First-principles data

DFT-r2SCAN predicts that an O atom (bonded to 2 In, 1 Ga and 1 Zn; 3.44 Å from the defect) at interstitial H (charge -1; as H on metal; nearest metals In at 1.8 Å, Ga at 1.9 Å, Ga at 2.3 Å, In at 2.6 Å and Ga at 3.7 Å) in amorphous In-Ga-Zn oxide (In:Ga:Zn = 3:2:1) (remark: such values missed their lab check; a learned potential made the glass; usually not the lowest form at this charge; includes a lasting rearrangement of the glass; the sign means little, as η is near 1) has an electric quadrupole coupling constant C_Q of the O-17 nucleus of 3.34 MHz and a quadrupole asymmetry parameter η of 0.99. HSE06 on r2SCAN geometries predicts that an O atom (neighbours Ga at 1.91 Å (which has 5 O), Zn at 1.92 Å (5 O), Ga at 2.07 Å (5 O), Zn at 2.13 Å (5 O); 3.68 Å from the defect) at an O vacancy (charge 0; the missing O was bonded to 3 Ga; nearest metals Ga at 1.6 Å, Ga at 1.7 Å, Ga at 2.1 Å, Zn at 2.8 Å and Ga at 3.0 Å) in amorphous Ga-Zn oxide (Ga:Zn = 5:1) (remark: such values missed their lab check; a learned potential made the glass) has an electric quadrupole coupling constant C_Q of the O-17 nucleus of 2.79 MHz and a quadrupole asymmetry parameter η of 0.35. r2SCAN with semicore states gives an O atom (bonded to 1 In and 2 Ga at 1.82 to 2.36 Å) in amorphous 2:3:1 indium-gallium-zinc oxide (non-defective cell, melt-quench realization 3) (remark: such values missed their lab check; a learned potential made the glass) an electric quadrupole coupling constant C_Q of the O-17 nucleus of 4.42 MHz. LAK on r2SCAN geometries predicts that an O atom (bonded to 1 In and 2 Ga; 3.20 Å from the defect) (the lower in coupling of 2 such) at an O vacancy (charge 0; the missing O was bonded to 3 Ga; nearest metals Ga at 1.4 Å, Ga at 1.6 Å, Ga at 2.8 Å, Ga at 3.2 Å and Ga at 3.4 Å) in amorphous oxide of In and Ga in the atomic ratio 1:5 (remark: such values missed their lab check; a learned potential made the glass) has an electric quadrupole coupling constant C_Q of the O-17 nucleus of 4.08 MHz. DFT-r2SCAN gives an O atom (bonded to 2 In and 1 Zn; 3.86 Å from the defect) at an O vacancy (charge +2; the missing O was bonded to 1 In, 1 Ga and 1 Zn; nearest metals Ga at 1.9 Å, Zn at 2.0 Å, In at 2.6 Å, Ga at 3.3 Å and Ga at 3.3 Å) in amorphous 2:1:2 indium-gallium-zinc oxide (remark: such values missed their lab check; a learned potential made the glass; includes a lasting rearrangement of the glass) an electric quadrupole coupling constant C_Q of the O-17 nucleus of -4.10 MHz and a quadrupole asymmetry parameter η of 0.51. DFT-r2SCAN gives an O atom (bonded to 2 Ga and 2 Zn; to 1 Ga and 2 Zn without the defect; 3.81 Å from the defect) at an O vacancy (charge 0; the missing O was bonded to 2 Ga and 2 Zn; nearest metals Zn at 2.1 Å, Ga at 2.2 Å, Ga at 2.2 Å, Zn at 2.3 Å and Ga at 3.5 Å) in amorphous oxide of Ga and Zn in the atomic ratio 2:1 (remark: such values missed their lab check; a learned potential made the glass) an electric quadrupole coupling constant C_Q of the O-17 nucleus of -3.04 MHz and a quadrupole asymmetry parameter η of 0.27. DFT-r2SCAN predicts that an O atom (bonded to 2 Ga and 1 Zn; 3.51 Å from the defect) at an O vacancy (charge 0; the missing O was bonded to 1 Ga and 3 Zn; nearest metals Zn at 1.5 Å, Ga at 1.7 Å, Zn at 2.2 Å, Zn at 2.2 Å and Zn at 3.3 Å) in amorphous oxide of Ga and Zn in the atomic ratio 1:2 (remark: such values missed their lab check; a learned potential made the glass) has an electric quadrupole coupling constant C_Q of the O-17 nucleus of 5.54 MHz and a quadrupole asymmetry parameter η of 0.14. LAK on r2SCAN geometries gives an O atom (bonded to 1 In and 3 Zn; 2.32 Å from the defect) at an O vacancy with one H 2.7 Å away (charge -1; as H on metal; the missing O was bonded to 1 In and 3 Zn; the metals nearest to the vacant site are In at 1.4 Å, Zn at 2.2 Å, Zn at 2.4 Å, Zn at 3.0 Å and In at 3.2 Å) in amorphous InGaZnO4 (remark: such values missed their lab check; a learned potential made the glass; metals trap two of the electrons, and in HSE06 such forms are almost never as stable as charge +1; includes a lasting rearrangement of the glass) an electric quadrupole coupling constant C_Q of the O-17 nucleus of -2.38 MHz. LAK on r2SCAN geometries gives an O atom (neighbours Ga at 1.84 Å (which has 4 O), Ga at 1.89 Å (4 O), In at 2.18 Å (5 O); 3.05 Å from the defect) at an O vacancy holding one H (charge -1; as H on metal; the missing O was bonded to 1 In and 2 Ga; nearest metals In at 1.5 Å, Ga at 2.1 Å, Ga at 2.1 Å, In at 3.2 Å and Ga at 3.4 Å) in amorphous oxide of In and Ga in the atomic ratio 2:1 (remark: such values missed their lab check; a learned potential made the glass; the structure isn't a minimum in HSE06; it may ionize in a larger cell; metals trap two of the electrons, and in HSE06 such forms are almost never as stable as charge +1) an electric quadrupole coupling constant C_Q of the O-17 nucleus of 4.87 MHz and a quadrupole asymmetry parameter η of 0.30. LAK on r2SCAN geometries predicts that an O atom (bonded to 2 In, 1 Ga and 1 Zn; to 2 In and 1 Ga without the defect; 3.07 Å from the defect) at an O vacancy (charge 0; the missing O was bonded to 1 In, 1 Ga and 2 Zn; nearest metals In at 1.5 Å, Zn at 1.8 Å, Ga at 2.0 Å, Zn at 2.5 Å and Ga at 3.6 Å) in amorphous 1:3:2 indium-gallium-zinc oxide (remark: such values missed their lab check; a learned potential made the glass) has an electric quadrupole coupling constant C_Q of the O-17 nucleus of 2.33 MHz. DFT-r2SCAN predicts that an O atom (bonded to 4 In; 2.74 Å from the defect) at an O vacancy with one H 4.1 Å away (charge -1; as H on metal; the missing O was bonded to 3 In and 1 Ga; the metals nearest to the vacant site are In at 1.6 Å, In at 1.7 Å, In at 2.5 Å, In at 3.3 Å and In at 3.4 Å) in amorphous 4:1:1 indium-gallium-zinc oxide (remark: such values missed their lab check; a learned potential made the glass; it may ionize in a larger cell; metals trap two of the electrons, and in HSE06 such forms are almost never as stable as charge +1) has an electric quadrupole coupling constant C_Q of the O-17 nucleus of -2.94 MHz and a quadrupole asymmetry parameter η of 0.68. LAK on r2SCAN geometries gives an O atom (bonded to 2 In, 1 Ga and 1 Zn; 3.38 Å from the defect) at an O vacancy (charge +2; the missing O was bonded to 2 In and 2 Zn; nearest metals Zn at 1.8 Å, In at 2.3 Å, In at 2.3 Å, Zn at 2.8 Å and Ga at 3.3 Å) in amorphous 1:1:2 indium-gallium-zinc oxide (remark: such values missed their lab check; a learned potential made the glass) an electric quadrupole coupling constant C_Q of the O-17 nucleus of -2.13 MHz. HSE06 on r2SCAN geometries gives an O atom (bonded to 2 In and 1 Zn; 3.08 Å from the defect) at an O vacancy holding two H (charge 0; as two H on metals; the missing O was bonded to 4 In; nearest metals In at 1.7 Å, In at 2.4 Å, In at 2.4 Å, In at 2.8 Å and Zn at 3.7 Å) in amorphous oxide of In and Zn in the atomic ratio 2:1 (remark: such values missed their lab check; a learned potential made the glass; includes a lasting rearrangement of the glass) an electric quadrupole coupling constant C_Q of the O-17 nucleus of 4.85 MHz. LAK on r2SCAN geometries predicts that an O atom (bonded to 2 Ga and 2 Zn at 1.85 to 2.40 Å) in amorphous oxide of Ga and Zn in the atomic ratio 1:1 (non-defective cell, melt-quench realization 5) (remark: such values missed their lab check; a learned potential made the glass; the sign means little, as η is near 1) has an electric quadrupole coupling constant C_Q of the O-17 nucleus of 3.77 MHz. LAK on r2SCAN geometries predicts that an O atom (bonded to 3 Ga; 2.21 Å from the defect) at interstitial H (charge -1; as a hydroxyl; nearest metals Ga at 2.4 Å, Ga at 2.6 Å, Ga at 2.8 Å, Ga at 2.8 Å and Ga at 2.9 Å) in glassy Ga2O3 (remark: such values missed their lab check; a learned potential made the glass; metals trap two of the electrons) has an electric quadrupole coupling constant C_Q of the O-17 nucleus of 4.44 MHz. DFT-r2SCAN predicts that an O atom (bonded to 1 In and 3 Zn; 3.14 Å from the defect) at an O vacancy (charge 0; the missing O was bonded to 4 Zn; nearest metals Zn at 1.6 Å, Zn at 1.7 Å, Zn at 1.8 Å, Zn at 2.4 Å and Zn at 3.4 Å) in amorphous oxide of In and Zn in the atomic ratio 1:2 (remark: such values missed their lab check; a learned potential made the glass) has an electric quadrupole coupling constant C_Q of the O-17 nucleus of -1.54 MHz and a quadrupole asymmetry parameter η of 0.76. DFT-r2SCAN predicts that an O atom (bonded to 3 In; 3.30 Å from the defect) at an O vacancy holding one H (charge +1; as H on metal; the missing O was bonded to 4 In; nearest metals In at 2.3 Å, In at 2.4 Å, In at 2.5 Å, In at 2.6 Å and In at 3.5 Å) in glassy In2O3 (remark: such values missed their lab check; a learned potential made the glass) has an electric quadrupole coupling constant C_Q of the O-17 nucleus of 5.39 MHz and a quadrupole asymmetry parameter η of 0.70. LAK on r2SCAN geometries predicts that an O atom (bonded to 3 Ga and 1 Zn; 3.71 Å from the defect) at an O vacancy holding one H (charge -1; as H on metal; the missing O was bonded to 1 In, 1 Ga and 2 Zn; nearest metals Zn at 1.9 Å, Zn at 2.0 Å, Ga at 2.2 Å, In at 2.2 Å and Ga at 3.4 Å) in amorphous 1:4:1 indium-gallium-zinc oxide (remark: such values missed their lab check; a learned potential made the glass; metals trap two of the electrons, and in HSE06 such forms are almost never as stable as charge +1; includes a lasting rearrangement of the glass) has an electric quadrupole coupling constant C_Q of the O-17 nucleus of 4.22 MHz. HSE06 on r2SCAN geometries predicts that an O atom (bonded to 1 Ga and 2 Zn; 3.26 Å from the defect) at interstitial H (charge -1; as H on metal; nearest metals Zn at 1.6 Å, Zn at 1.7 Å, Zn at 2.5 Å, Zn at 3.0 Å and Ga at 3.0 Å) in amorphous oxide of Ga and Zn in the atomic ratio 1:5 (remark: such values missed their lab check; a learned potential made the glass; usually not the lowest form at this charge; includes a lasting rearrangement of the glass) has an electric quadrupole coupling constant C_Q of the O-17 nucleus of 4.57 MHz. r2SCAN with semicore states predicts that an O atom (bonded to 1 In and 3 Zn at 1.95 to 2.14 Å) in amorphous 5:1:6 indium-gallium-zinc oxide (non-defective cell, melt-quench realization 5) (remark: such values missed their lab check; a learned potential made the glass) has an electric quadrupole coupling constant C_Q of the O-17 nucleus of -1.89 MHz. LAK on r2SCAN geometries gives an O atom (bonded to 4 Zn; 3.27 Å from the defect) at an O vacancy (charge +2; the missing O was bonded to 2 In and 2 Zn; nearest metals Zn at 2.1 Å, Zn at 2.5 Å, In at 2.5 Å, Zn at 2.9 Å and In at 2.9 Å) in amorphous oxide of In and Zn in the atomic ratio 1:3 (remark: such values missed their lab check; a learned potential made the glass; includes a lasting rearrangement of the glass) an electric quadrupole coupling constant C_Q of the O-17 nucleus of 2.48 MHz. HSE06 on r2SCAN geometries gives an O atom (bonded to 1 In and 2 Ga; 2.46 Å from the defect) at an O vacancy holding two H (charge 0; as two H on metals; the missing O was bonded to 2 In, 1 Ga and 1 Zn; nearest metals In at 2.0 Å, In at 2.2 Å, Ga at 2.3 Å, Zn at 2.8 Å and Ga at 3.3 Å) in amorphous 3:1:2 indium-gallium-zinc oxide (remark: such values missed their lab check; a learned potential made the glass; includes a lasting rearrangement of the glass) an electric quadrupole coupling constant C_Q of the O-17 nucleus of 3.92 MHz. LAK on r2SCAN geometries gives an O atom (bonded to 3 Ga; 3.70 Å from the defect) at interstitial H (charge -1; as a hydroxyl; nearest metals Ga at 2.4 Å, Ga at 2.6 Å, In at 2.6 Å, Ga at 2.7 Å and In at 3.0 Å) in amorphous oxide of In and Ga in the atomic ratio 1:2 (remark: such values missed their lab check; a learned potential made the glass; metals trap two of the electrons, and in HSE06 such forms are almost never as stable as charge +1) an electric quadrupole coupling constant C_Q of the O-17 nucleus of 5.78 MHz. LAK on r2SCAN geometries predicts that an O atom (bonded to 1 In, 2 Ga and 1 Zn; 2.76 Å from the defect) at an O vacancy holding one H (charge -1; as H on metal; the missing O was bonded to 2 In and 1 Ga; nearest metals In at 2.0 Å, In at 2.1 Å, Ga at 2.1 Å, Zn at 2.7 Å and Zn at 3.2 Å) in amorphous 2:1:1 indium-gallium-zinc oxide (remark: such values missed their lab check; a learned potential made the glass; it may ionize in a larger cell; metals trap two of the electrons, and in HSE06 such forms are almost never as stable as charge +1) has an electric quadrupole coupling constant C_Q of the O-17 nucleus of -2.61 MHz. HSE06 on r2SCAN geometries gives an O atom (bonded to 4 Zn; 2.93 Å from the defect) at an O vacancy holding two H (charge 0; as two H on metals; the missing O was bonded to 2 In and 2 Zn; nearest metals Zn at 1.9 Å, In at 2.2 Å, In at 2.5 Å, Zn at 2.7 Å and Zn at 3.6 Å) in amorphous In-Zn oxide (In:Zn = 1:5) (remark: such values missed their lab check; a learned potential made the glass) an electric quadrupole coupling constant C_Q of the O-17 nucleus of -1.76 MHz. DFT-r2SCAN predicts that an O atom (bonded to 2 In and 1 Zn; 3.79 Å from the defect) at interstitial H (charge +1; as a hydroxyl; nearest metals Ga at 2.5 Å, In at 2.6 Å, In at 2.6 Å, In at 2.9 Å and In at 3.1 Å) in amorphous In-Ga-Zn oxide (In:Ga:Zn = 5:1:3) (remark: such values missed their lab check; a learned potential made the glass) has an electric quadrupole coupling constant C_Q of the O-17 nucleus of 3.46 MHz and a quadrupole asymmetry parameter η of 0.57. r2SCAN with semicore states predicts that an O atom (bonded to 3 In and 1 Zn at 2.15 to 2.20 Å) in amorphous oxide of In and Zn in the atomic ratio 5:1 (non-defective cell, melt-quench realization 4) (remark: such values missed their lab check; a learned potential made the glass) has an electric quadrupole coupling constant C_Q of the O-17 nucleus of 2.79 MHz. HSE06 on r2SCAN geometries gives an O atom (bonded to 2 Ga and 1 Zn; 3.83 Å from the defect) at interstitial H (charge +1; as a hydroxyl; nearest metals Ga at 2.5 Å, In at 2.7 Å, In at 3.0 Å, Zn at 3.0 Å and Ga at 3.1 Å) in amorphous In-Ga-Zn oxide (In:Ga:Zn = 1:2:1) (remark: such values missed their lab check; a learned potential made the glass) an electric quadrupole coupling constant C_Q of the O-17 nucleus of 5.91 MHz. HSE06 on r2SCAN geometries predicts that an O atom (bonded to 2 In and 1 Ga; 2.88 Å from the defect) at an O vacancy holding two H (charge 0; as two H on metals; the missing O was bonded to 2 In and 2 Ga; nearest metals Ga at 2.2 Å, Ga at 2.2 Å, In at 2.3 Å, In at 2.8 Å and In at 3.4 Å) in amorphous In-Ga oxide (In:Ga = 1:1) (remark: such values missed their lab check; a learned potential made the glass) has an electric quadrupole coupling constant C_Q of the O-17 nucleus of 6.43 MHz. LAK on r2SCAN geometries predicts that an O atom (bonded to 1 In and 2 Ga at 1.83 to 2.15 Å) in amorphous oxide of In and Ga in the atomic ratio 3:1 (non-defective cell, melt-quench realization 8) (remark: such values missed their lab check; a learned potential made the glass) has an electric quadrupole coupling constant C_Q of the O-17 nucleus of 4.57 MHz.